Computed values

According to r²SCAN, the N-N pair (interstitial N) in Cu in Fm-3m (108-site supercell, 4.37 Å apart, sharing no host neighbours, each N beside 6 Cu) (remark: not checked against measurements; may not be converged with the k-mesh) has an E_bind (> 0 attractive, < 0 repulsive) of -0.002 eV.